At the DFT (r2SCAN) level, TiNbCN (P4/mmm, No. 123) shows a bulk modulus of 302 GPa.